Simulation summary

[r2SCAN+rVV10] C22H22O4 (space group P-1): computed band gap = 2.22 eV
[r2SCAN] Ac₂ClF₅ (space group Immm, orthorhombic): electron mass (along c) = 0.44 m_e, electron mass (along a) = 0.47 m_e, electron mass (along b) = 0.75 m_e
[r2SCAN] Bi₆HfO₈(PO₄)₂ (space group C2, monoclinic): energy above hull = 0.0 meV/atom, cohesive energy = 4.89 eV/atom, density = 8.15 g/cm³, formation energy with spin-orbit coupling = -1.885 eV/atom
[r2SCAN] Hf₂ZrIn (space group I4/mmm, tetragonal): volume = 22.0 Å³/atom
[r2SCAN] La₂Cu₂Zn₃ (space group C2/m, monoclinic): permittivity at 633 nm (ε1) = -9.4, permittivity at 633 nm (ε2) = 22
[r2SCAN] CaAu₇In₂Si₂ (space group C2/m, monoclinic): electrons per atom (filled shells, Si 3p) = 3.2, band centre from the Fermi level (filled shells, Si 3p) = -4.53 eV
[r2SCAN] Ni₂Cu₃Zn₃ (space group Pmmm, orthorhombic): resistivity times mean free path along worst axis = 11.2 ×10⁻¹⁶ Ω m²
[r2SCAN+U] BaCr₃(BO₃)₄ (space group R32, rhombohedral): nearest neighbours (B–O) = 1.35 Å, nearest neighbours (Cr–O) = 1.88 Å, nearest neighbours (Ba–O) = 2.57 Å
[r2SCAN] Mg₄Rh₅Ge (space group P4/mmm, tetragonal): states at the Fermi level per eV per atom of its element (Rh 4d) = 0.43, states at the Fermi level per eV per atom of its element (Ge 4s) = 0.016, states at the Fermi level per eV per atom of its element (Ge 4p) = 0.14
[r2SCAN + SOC] TaCr₂B₆ (space group P6/mmm, hexagonal): magnetic anisotropy constant = 1.54 MJ/m³, magnetic anisotropy energy = 0.36 meV per magnetic atom
[r2SCAN+rVV10] CsSnBr3 (space group P4/mbm), 119Sn Mössbauer spectrum: isomer shift against CaSnO3 or SnO2 (Sn) = 4.04 mm/s, quadrupole splitting (Sn) = -0.01 mm/s, field gradient Vzz (Sn) = 0.153 ×10²¹ V/m², field gradient's asymmetry (Sn) = 0.00
[r2SCAN] Na₂Li₂ZrSe₄ (space group C2/m, monoclinic): nearest neighbours (Li–Se) = 2.46 Å, nearest neighbours (Zr–Se) = 2.73 Å, nearest neighbours (Na–Se) = 2.97 Å